Simulation summary

Formula; Space group; Case; Method; Remark; Result
Fe4S2TeSe; P-6m2; -; r2SCAN meta-GGA; -; D(E) averaged from about 0.2 eV below to about 0.2 eV above E_F 0.847 states/eV per atom
B2 VRu; Pm-3m; -; DFT (PBEsol); -; "D(E) averaged from about 0.2 eV below to about 0.2 eV above E_F 1.531 states/eV per atom; mean carrier speed at the Fermi energy 3.142 10⁵ m/s; G_Hill 89.72 GPa; polycrystalline Young's modulus (Hill) 242.9 GPa; elastic stiffness c11 364.9 GPa; elastic stiffness c12 231.8 GPa"
Mn2Sb2O5; P-3m1; at 1.5 GPa; rev-vdW-DF2; doubtful: the average over energy may be far from the value at the Fermi level itself, and can even change the other way; "D(E) averaged from about 0.2 eV below to about 0.2 eV above E_F 0.126 states/eV per atom; electron spin polarization in an energy window around E_F 63.53 %"
Fe5Ni2Pt; Pm; at 6 GPa; r2SCAN meta-GGA; -; "D(E) averaged from about 0.2 eV below to about 0.2 eV above E_F 0.786 states/eV per atom; electron spin polarization in an energy window around E_F -67.73 %; largest local magnetic moment (spin contribution) 2.936 μ_B"
TiReS4; P-6m2; at 6 GPa; DFT-LDA; -; D(E) averaged from about 0.2 eV below to about 0.2 eV above E_F 0.814 states/eV per atom
Ni2Cu3; I4/mmm; ε = +3% along [110], all other strain components zero; DFT (PBEsol); doubtful; D(E) averaged from about 0.2 eV below to about 0.2 eV above E_F 0.836 states/eV per atom
TaWGe2Si2; C2/m; ε_biax = +3% in the (010) plane, all other strains zero; DFT (PBEsol); doubtful: the k-mesh, or the interpolation on it, may be too coarse; D(E) averaged from about 0.2 eV below to about 0.2 eV above E_F 0.292 states/eV per atom
rhombohedral elemental antimony; -; +0.75% (0001) biaxial strain; DFT-LDA; doubtful; D(E) averaged from about 0.2 eV below to about 0.2 eV above E_F 0.082 states/eV per atom
Nb3VC2N2; R3m; cell parameters taken from Hf3VC2N2; r2SCAN meta-GGA; -; D(E) averaged from about 0.2 eV below to about 0.2 eV above E_F 0.487 states/eV per atom
La2CrNiO6; R-3; -; DFT (PBEsol); -; "D(E) averaged from about 0.2 eV below to about 0.2 eV above E_F 0.583 states/eV per atom; electron spin polarization in an energy window around E_F 99.94 %; largest local magnetic moment (spin contribution) 1.758 μ_B"
B2 MgAg; -; pressure: 8 GPa; vdW-DF-C09; -; "D(E) averaged from about 0.2 eV below to about 0.2 eV above E_F 0.256 states/eV per atom; mean carrier speed at the Fermi energy 13.67 10⁵ m/s"
V6AlIn; Pm-3; -; r2SCAN meta-GGA; -; "D(E) averaged from about 0.2 eV below to about 0.2 eV above E_F 1.090 states/eV per atom; electron spin polarization in an energy window around E_F -51.28 %; largest local magnetic moment (spin contribution) 0.533 μ_B"